Rb3ErAc2Se6 (space group #12); r2SCAN+rVV10 shifted to the HSE06 gap; refractive index at 589 nm (perpendicular to the ab plane): 2.22; refractive index at 589 nm (along b): 2.35; refractive index at 589 nm (along a): 2.35
MnFe2Ti3(PO4)6 (space group #1); r2SCAN+U shifted to the HSE06 gap; refractive index at 589 nm (at 60° from b): 1.89; refractive index at 589 nm (at 54° from c): 1.91; refractive index at 589 nm (at 28° from a): 1.94
Ba2SrSn2O7 (space group #139); r2SCAN shifted to the HSE06 gap; refractive index at 589 nm (across c): 1.96; refractive index at 589 nm (along c): 1.98
Tl2Ni3PtSe6 (space group #164); r2SCAN shifted to the HSE06 gap; refractive index at 589 nm (across c): 5.07; refractive index at 589 nm (along c): 4.38
Cu3O2F2 (space group #14); r2SCAN shifted to the HSE06 gap; refractive index at 589 nm (at 48° from c): 2.02; refractive index at 589 nm (along b): 2.08; refractive index at 589 nm (at 22° from a): 2.17
RbPbBr3 (space group #62); r2SCAN shifted to the HSE06 gap + spin-orbit coupling; refractive index at 589 nm (along a): 2.10; refractive index at 589 nm (along b): 2.20; refractive index at 589 nm (along c): 2.16
AgCuIn2S4 (space group #121); r2SCAN shifted to the HSE06 gap; refractive index at 589 nm (across c): 2.63; refractive index at 589 nm (along c): 2.82
Sc2InIO8 (space group Cmmm); r2SCAN shifted to the HSE06 gap; refractive index at 589 nm (along a): 2.00; refractive index at 589 nm (along b): 1.92; refractive index at 589 nm (along c): 2.06
Rb2Li2ZrTe4 (space group #21); r2SCAN+rVV10 shifted to the HSE06 gap; refractive index at 589 nm (along a): 2.54; refractive index at 589 nm (along b): 2.54; refractive index at 589 nm (along c): 2.49
C8H4N2S2 (space group #14); r2SCAN+rVV10 shifted to the HSE06 gap; refractive index at 589 nm (at 29° from a): 1.66; refractive index at 589 nm (at 59° from c): 2.30; refractive index at 589 nm (along b): 2.38
LaAgSe2 (space group #113); r2SCAN+rVV10 shifted to the HSE06 gap; refractive index at 589 nm (across c): 2.97; refractive index at 589 nm (along c): 2.87
AgZn2GaSe4 (space group #121); r2SCAN shifted to the HSE06 gap; refractive index at 589 nm (across c): 2.86; refractive index at 589 nm (along c): 2.84
C5H5AgClN5O4 (space group #2); r2SCAN+rVV10 shifted to the HSE06 gap; refractive index at 589 nm (at 55° from b): 1.59; refractive index at 589 nm (at 10° from c): 1.93; refractive index at 589 nm (at 33° from a): 2.00
Rb4Sm3BiSe8 (space group #166); r2SCAN+rVV10 shifted to the HSE06 gap; refractive index at 589 nm (across c): 2.67; refractive index at 589 nm (along c): 2.44
Cu2Mg3Si4O14 (space group #15); r2SCAN shifted to the HSE06 gap; refractive index at 589 nm (along b): 1.95; refractive index at 589 nm (at 19° from a): 1.99; refractive index at 589 nm (at 16° from c): 2.13
Rb2GeO2S (space group #2); r2SCAN shifted to the HSE06 gap; refractive index at 589 nm (at 29° from a): 1.71; refractive index at 589 nm (nearly perpendicular to the ab plane): 1.75; refractive index at 589 nm (at 48° from b): 1.87
Sb2O2S (space group #11); r2SCAN+rVV10 shifted to the HSE06 gap; refractive index at 589 nm (at 3° from a): 2.26; refractive index at 589 nm (nearly perpendicular to the ab plane): 2.56; refractive index at 589 nm (along b): 2.74
Cs3PaTe8 (space group #121); r2SCAN+rVV10 shifted to the HSE06 gap; refractive index at 589 nm (across c): 2.75; refractive index at 589 nm (along c): 3.23
Ba6Ge2NH (space group #14); r2SCAN+rVV10 shifted to the HSE06 gap; refractive index at 589 nm (at 9° from a): 3.42; refractive index at 589 nm (along b): 3.22; refractive index at 589 nm (nearly perpendicular to the ab plane): 3.58
KGdTe4 (space group P4/nbm); r2SCAN+rVV10 shifted to the HSE06 gap; refractive index at 589 nm (across c): 4.61; refractive index at 589 nm (along c): 2.53
Ca3Mg5Si8O24 (space group #1); r2SCAN shifted to the HSE06 gap; refractive index at 589 nm (at 39° from a): 1.65; refractive index at 589 nm (at 47° from c): 1.66; refractive index at 589 nm (at 48° from c): 1.68
TaOAt2 (space group #12); r2SCAN+rVV10 shifted to the HSE06 gap; refractive index at 589 nm (nearly perpendicular to the bc plane): 2.85; refractive index at 589 nm (along b): 3.19; refractive index at 589 nm (at 3° from c): 3.37
La3MoO7 (space group #31); r2SCAN+U shifted to the HSE06 gap; refractive index at 589 nm (along a): 2.30; refractive index at 589 nm (along b): 1.18; refractive index at 589 nm (along c): 2.24
BiCrO3 (space group #62); r2SCAN+U shifted to the HSE06 gap; refractive index at 589 nm (along a): 2.63; refractive index at 589 nm (along b): 2.65; refractive index at 589 nm (along c): 2.66